First-principles data

## PbLu₂O₄ (lead lutetium oxide) [Cmcm]
r2SCAN+rVV10 results
theoretical band gap: 2.85 eV

## TaRe₂ intermetallic [I4/mmm]
PBE results
mass density: 19.16 g/cc
cohesive energy per atom: 8.04 eV per atom
total density of states (TDOS) at E_F: 0.67 per eV per atom

## TlTcO₃ (thallium technetium oxide) [Fd3̄m]
PBEsol results
atomic volume: 13.7 Å^3/atom

## NpPt₁₅Al₄ intermetallic [P4/m]
r2SCAN results
remark: the magnetic order is undecided
magnetic moment per atom: 0.00 μB per atom